First-principles data

TlTbS2 in R-3m by r2SCAN+rVV10 -> enthalpy of formation -1.73 eV per atom
trigonal ThMgCu2Si2 (thorium magnesium copper silicide) in P-3m1, No. 164 by r²SCAN -> enthalpy of formation -0.49 eV per atom
monoclinic EuY3S6 (europium yttrium sulfide) in P2_1/m, No. 11 by r²SCAN -> enthalpy of formation -2.29 eV per atom
triclinic Zr4Ni intermetallic in P-1, No. 2 by r²SCAN -> enthalpy of formation -0.14 eV per atom
Sc3Rh2In4 in P-6 by r²SCAN -> enthalpy of formation -0.73 eV per atom
monoclinic K3Mg2PuCl9 (potassium magnesium plutonium chloride) in C2/m, No. 12 by r2SCAN+rVV10 -> enthalpy of formation -2.22 eV per atom
tetragonal Ta2NiRu intermetallic in I4/mmm, No. 139 by r²SCAN -> enthalpy of formation -0.25 eV per atom
orthorhombic LaPdCu2Ga2 intermetallic in Cmmm, No. 65 by r²SCAN -> enthalpy of formation -0.49 eV per atom
orthorhombic Y5PtAu2 intermetallic in Pbam, No. 55 by r²SCAN -> enthalpy of formation -0.84 eV per atom
Sr3Rh7P2 in R-3m by r²SCAN -> enthalpy of formation -0.69 eV per atom
Pd4Pt3Cu in C2/m by r²SCAN -> enthalpy of formation -0.05 eV per atom
rhombohedral Sr2Au17 intermetallic in R-3m, No. 166 by r²SCAN -> enthalpy of formation -0.30 eV per atom